Within r2SCAN meta-GGA, Mg₂FeH₆ (Fm3̄m, No. 225) (remark: doubtful) is found to have a directionally averaged hole effective mass (harmonic mean) of 6.734 m_0. Within GGA-PBEsol, CsCdP (P6₃/mmc, No. 194) is found to have a directionally averaged hole effective mass (harmonic mean) of 0.086 m_0, a G_Hill of 19.94 GPa, a Young's modulus E in the Hill approximation of 49.50 GPa, a single-crystal elastic constant C11 of 82.92 GPa and a single-crystal elastic constant C12 of 30.72 GPa. Within GGA-PBEsol, Fr₂RbH₃ (I4/mmm, No. 139) is found to have a directionally averaged hole effective mass (harmonic mean) of 0.576 m_0, a G_Hill of 7.92 GPa, a Young's modulus E in the Hill approximation of 18.86 GPa, a single-crystal elastic constant C11 of 19.93 GPa and a single-crystal elastic constant C12 of 7.99 GPa. NaScCu₂Cl₆ (R3̄, No. 148) was studied in BEEF-vdW (remark: doubtful), where its directionally averaged hole effective mass (harmonic mean) equals 4.002 m_0. Cs2GaCl5 (I4mm) was studied in r2SCAN meta-GGA (remark: doubtful), where its directionally averaged hole effective mass (harmonic mean) equals 2.935 m_0. Within r2SCAN meta-GGA, CsAuBr₆ (R3̄, No. 148) (remark: doubtful) is found to have a directionally averaged hole effective mass (harmonic mean) of 2.020 m_0. SrCaCdTeO₆ (Cm, No. 8) was studied in AM05, where its directionally averaged hole effective mass (harmonic mean) equals 1.489 m_0. Mg₂Sb₂S₄BrCl (Cm, No. 8) was studied in r2SCAN meta-GGA, where its directionally averaged hole effective mass (harmonic mean) equals 2.172 m_0, its ω_max(Γ) of the simulation cell equals 341.8 cm-1 and its ΔE_mix vs. C2/m MgSbS₂Br and C2/m MgSbS₂Cl equals -1.144 meV/atom. Within GGA-PBEsol, GaAl₂NP₂ (Imm2, No. 44) is found to have a directionally averaged hole effective mass (harmonic mean) of 0.518 m_0, a G_Hill of 57.40 GPa, a Young's modulus E in the Hill approximation of 145.7 GPa, a Hill-averaged Poisson ratio of 0.270 and a HV (empirical estimate) of 8.667 GPa. Within rVV10, ZrTiSnS₆ (Cm, No. 8) is found to have a directionally averaged hole effective mass (harmonic mean) of 0.738 m_0. CsRbSe (F4̄3m, No. 216) was studied in MS1 (remark: doubtful), where its directionally averaged hole effective mass (harmonic mean) equals 2.567 m_0. Within TM, Ga₂SiS (I4̄2d, No. 122) (remark: doubtful) is found to have a directionally averaged hole effective mass (harmonic mean) of 0.521 m_0. Within DFT-LDA, InAlS2 (Cm) is found to have a directionally averaged hole effective mass (harmonic mean) of 0.288 m_0, a G_Hill of 18.56 GPa, a Young's modulus E in the Hill approximation of 46.38 GPa, a Hill-averaged Poisson ratio of 0.249 and a longitudinal wave speed cL in a polycrystal of 3.826 km/s. Ge2BiGaTe5 (Cm) was studied in DFT-LDA, where its directionally averaged hole effective mass (harmonic mean) equals 0.298 m_0. Within rev-vdW-DF2, CsKPdSi₂ (P6̄m2, No. 187) (remark: doubtful) is found to have a directionally averaged hole effective mass (harmonic mean) of 0.667 m_0. CsRbLi₂Br₄ (Amm2, No. 38) was studied in MS1 (remark: doubtful), where its directionally averaged hole effective mass (harmonic mean) equals 1.842 m_0.